Task: estimate the HSE result for LaYBi2 (R-3m).
Answer: elastic constant C33 82.64 GPa, elastic constant C44 44.61 GPa, Poisson's ratio ν_H in the Hill approximation 0.255, longitudinal wave velocity of the polycrystalline aggregate 3.506 km/s, transverse sound velocity v_t of the polycrystalline aggregate 2.011 km/s and θ_D from elastic constants 205.6 K

Task: estimate the rVV10 result for Pd3TeSe5 (P3m1).
Answer: elastic constant C33 69.06 GPa, elastic constant C44 14.02 GPa and Poisson's ratio ν_H in the Hill approximation 0.348

Task: estimate the GGA-PBEsol result for VNb5N6 (R32).
Answer: elastic constant C33 818.2 GPa, elastic constant C44 231.9 GPa, Poisson's ratio ν_H in the Hill approximation 0.227, longitudinal wave velocity of the polycrystalline aggregate 8.902 km/s, transverse sound velocity v_t of the polycrystalline aggregate 5.293 km/s and θ_D from elastic constants 801.8 K

Q: What does GGA-PBEsol give for CsYCdCl6 (P312)?
A: The elastic constant C33 is 14.25 GPa, the elastic constant C44 is 5.75 GPa, the Poisson's ratio ν_H in the Hill approximation is 0.338, the longitudinal wave velocity of the polycrystalline aggregate is 2.713 km/s, the transverse sound velocity v_t of the polycrystalline aggregate is 1.343 km/s and the θ_D from elastic constants is 138.2 K.

Task: estimate the GGA-PBEsol result for IrRh4Al5 (P4/m).
Answer: elastic constant C33 340.4 GPa, elastic constant C44 124.6 GPa, Poisson's ratio ν_H in the Hill approximation 0.285, longitudinal wave velocity of the polycrystalline aggregate 6.273 km/s, transverse sound velocity v_t of the polycrystalline aggregate 3.440 km/s and θ_D from elastic constants 483.5 K

Task: estimate the GGA-PBEsol result for Co2VSi2 (I4/mmm).
Answer: elastic constant C33 371.0 GPa, elastic constant C44 61.88 GPa, Poisson's ratio ν_H in the Hill approximation 0.324, longitudinal wave velocity of the polycrystalline aggregate 7.113 km/s, transverse sound velocity v_t of the polycrystalline aggregate 3.629 km/s and θ_D from elastic constants 528.1 K

Task: estimate the GGA-PBEsol result for KPbIrH6 (P3m1).
Answer: elastic constant C33 18.64 GPa, elastic constant C44 4.35 GPa, Poisson's ratio ν_H in the Hill approximation 0.284, longitudinal wave velocity of the polycrystalline aggregate 2.209 km/s, transverse sound velocity v_t of the polycrystalline aggregate 1.212 km/s and θ_D from elastic constants 171.8 K

Q: What does HSE give for SrZnCuGe2 (I-4m2)?
A: The elastic constant C33 is 131.5 GPa, the elastic constant C44 is 56.66 GPa, the Poisson's ratio ν_H in the Hill approximation is 0.206, the longitudinal wave velocity of the polycrystalline aggregate is 4.668 km/s, the transverse sound velocity v_t of the polycrystalline aggregate is 2.840 km/s and the θ_D from elastic constants is 346.9 K.